compound, symmetry, case, functional, remark, theoretical band gap at the surface [eV]
U2Rb2O7, P2_1/c, "(0 0 1) facet, outermost layer half a plane of O, subsurface O and O", r²SCAN, -, 1.23
SiC, P63mc, "(10-10) surface, ending in SiC (out of Si5C5) over Si4C4 (out of Si5C5) and Si6C6", r²SCAN, -, 0.00
ordered ZnSe0.5S0.5, R3m, "(11-20) facet, outermost layer Zn2SeS, subsurface Zn2SeS", r²SCAN, -, 2.03
MnPr2BaS5, I4/mcm, "(1 0 2) facet, outermost layer Pr, subsurface S", r²SCAN, 4f levels left out, 1.41
PbCs4O4, P2_1/c, "(1 0 0) facet, outermost layer Cs, subsurface Cs and O", r2SCAN+rVV10, -, 2.41
euclase (BeAlSiO5H), -, "(1 2 -1) facet, outermost layer Be (out of BeO3), subsurface 2 O, BeH, 3 O (out of BeO3) and O", r²SCAN, -, 3.68
double perovskite RuHoBa2O6, -, "(1 1 1) facet, outermost layer half a plane of Ho, subsurface BaO3", r²SCAN, 4f levels left out, 0.64
Mo2WO6, P4_2/mnm, "(1 1 0) facet, outermost layer O, subsurface 2 O", r2SCAN+U, -, 0.54